DFT results

When an O atom (bonded to 3 In and 1 Zn; to 2 In and 2 Zn without the defect; 3.03 Å from the defect) at an O vacancy holding one H (charge -1; as H on metal; the missing O was bonded to 2 In and 1 Zn; nearest metals In at 1.6 Å, In at 1.8 Å, Zn at 2.2 Å, Zn at 2.6 Å and In at 3.4 Å) in low-density a-InGaZnO₄ (ρ = 5.24 g/cm³) is calculated with HSE06 on r2SCAN geometries (remark: such values missed their lab check; a learned potential made the glass; metals trap two of the electrons, and in HSE06 such forms are almost never as stable as charge +1), the ¹⁷O C_Q is 2.34 MHz.